First-principles data

Q: What does GLLB-SC give for ordered MgS0.25Se0.25Te0.5 (space group Imm2)?
A: The harmonic mean of the directional hole effective masses is 0.595 mₑ.

Task: estimate the PBE result for Bi2AlSc (space group R3m).
Answer: harmonic mean of the directional hole effective masses 0.228 mₑ

Q: What does r2SCAN give for orthorhombic perovskite ZnNaF3 (+3% biaxial strain in the (001) plane) (remark: doubtful)?
A: The harmonic mean of the directional hole effective masses is 1.657 mₑ.

Task: estimate the vdW-DF-cx result for InSc4BN6 (space group Cm).
Answer: harmonic mean of the directional hole effective masses 0.651 mₑ

Task: estimate the LDA result for TiCuLi2NaSe4 (space group P-42m) (remark: doubtful).
Answer: harmonic mean of the directional hole effective masses 1.461 mₑ

Q: What does PBE give for Li2HfWO6 (space group C2) (remark: doubtful)?
A: The harmonic mean of the directional hole effective masses is 2.140 mₑ.

Q: What does PBEsol give for TaY3O7 (space group C2221) (-1% uniaxial strain along [010])?
A: The harmonic mean of the directional hole effective masses is 1.880 mₑ, the energy difference ΔE with respect to the unstrained lattice is 1.054 meV/atom and the uniaxial stress (tension positive) is -2.403 GPa.

Q: What does PBEsol give for MnSe (space group R-3m) (+2% biaxial strain in the (11-20) plane) (remark: doubtful: the gap is so narrow that the bands may be inverted)?
A: The harmonic mean of the directional hole effective masses is 0.189 mₑ.

Task: estimate the PBE result for HgCd2BeSe4 (space group Pm).
Answer: harmonic mean of the directional hole effective masses 0.157 mₑ, G_Hill 18.82 GPa and Hill-averaged Young's modulus 50.00 GPa

Q: What does PBE give for alpha-quartz BeF2 (space group P3121) (+0.75% shear strain between [11-20] and [0001]) (remark: doubtful)?
A: The harmonic mean of the directional hole effective masses is 7.393 mₑ.

Task: estimate the PBE result for CdBaOSe (space group Cmcm).
Answer: harmonic mean of the directional hole effective masses 0.446 mₑ

Q: What does LDA give for Hf2SnZrSi2O12 (space group C2) (remark: doubtful)?
A: The harmonic mean of the directional hole effective masses is 3.106 mₑ.

Task: estimate the LDA result for ordered In1.5Al0.5O3 (space group R-3) (R3 order with 12% unlike pairs) (remark: doubtful).
Answer: harmonic mean of the directional hole effective masses 1.377 mₑ

Task: estimate the RPBE result for matlockite (PbFCl) (space group P4/nmm) (+3% biaxial strain in the (001) plane, other dimensions held).
Answer: harmonic mean of the directional hole effective masses 1.513 mₑ

Q: What does r2SCAN give for GeSi2 (space group P3m1)?
A: The harmonic mean of the directional hole effective masses is 0.178 mₑ.

Task: estimate the r2SCAN result for AgReO4 (space group I41/a) (+3.6% biaxial strain in the (100) plane, other dimensions held) (remark: doubtful).
Answer: harmonic mean of the directional hole effective masses 2.505 mₑ

Task: estimate the mBJ result for AlB2N3 (space group Cm) (remark: doubtful).
Answer: harmonic mean of the directional hole effective masses 1.142 mₑ

Q: What does PBE give for Nb2CoO6 (space group P42/mnm) (remark: doubtful)?
A: The harmonic mean of the directional hole effective masses is 3.419 mₑ.

Q: What does PW91 give for a sheet of InSbSeTe2 (+3% biaxial strain in its plane)?
A: The harmonic mean of the directional hole effective masses is 0.938 mₑ.

Task: estimate the PBE result for ordered GeHf0.5Zr0.5O3 (space group P4/mmm) (remark: doubtful).
Answer: harmonic mean of the directional hole effective masses 1.695 mₑ

Q: What does PBE give for ordered Al0.5Ga1.5O3 (space group R3)?
A: The harmonic mean of the directional hole effective masses is 1.531 mₑ.

Q: What does r2SCAN give for ordered AlP0.5As0.5 (space group F-43m)?
A: The harmonic mean of the directional hole effective masses is 0.307 mₑ, the G_Hill is 48.26 GPa, the Hill-averaged Young's modulus is 121.2 GPa, the max. Γ phonon freq. (computed cell) is 418.9 1/cm and the relative energy vs. R3m ordering is -0.011 meV/atom.

Task: estimate the PBE+SOC result for PbSiO3 (space group Pm-3m) (+0.8% biaxial strain in the (111) plane).
Answer: harmonic mean of the directional hole effective masses 0.490 mₑ

Q: What does GFN1-xTB (tight binding) give for ordered WS1.25Se0.75 (space group Pm) (+2% biaxial strain in the (001) plane) (remark: doubtful: it relaxed to a cell whose proportions differ from the given one's by over 8%)?
A: The harmonic mean of the directional hole effective masses is 0.624 mₑ, the energy difference ΔE with respect to the unstrained lattice is 9.468 meV/atom and the mean in-plane stress (negative in compression) is 4.151 GPa.

Q: What does LDA give for ordered AlSe0.5S0.5 (space group P-6m2) (+4.5% biaxial strain in the (0001) plane, other dimensions held)?
A: The harmonic mean of the directional hole effective masses is 0.513 mₑ.

Task: estimate the RPBE result for ordered Na0.5Li0.5Ta0.5Nb0.5O3 (space group R3) (+1% uniaxial strain along [1-100], other dimensions held) (remark: doubtful).
Answer: harmonic mean of the directional hole effective masses 3.170 mₑ

Task: estimate the r²SCAN+rVV10 result for SiC (space group P-6m2) (remark: doubtful).
Answer: harmonic mean of the directional hole effective masses 0.752 mₑ
Experiment gives SiC (phase not stated) a hole mass of 1 m_e (mean value).

Q: What does r2SCAN give for ordered NaTa0.5Nb0.5O3 (space group Pmm2) (at 6 GPa) (remark: doubtful)?
A: The harmonic mean of the directional hole effective masses is 1.557 mₑ.

Task: estimate the PBE result for Bi3AlO6 (space group Imm2).
Answer: harmonic mean of the directional hole effective masses 0.884 mₑ

Q: What does PBEsol give for ordered Sn0.25Ge0.25Si0.5O2 (space group P1) (remark: doubtful)?
A: The harmonic mean of the directional hole effective masses is 5.182 mₑ.

Q: What does SCAN give for defect chalcopyrite HgGa2S4 (space group I-4) (+2% uniaxial strain along [001], other dimensions held)?
A: The harmonic mean of the directional hole effective masses is 0.426 mₑ.

Q: What does rSCAN give for YCl3 (space group P63/m) (at 2 GPa) (remark: doubtful)?
A: The harmonic mean of the directional hole effective masses is 2.036 mₑ.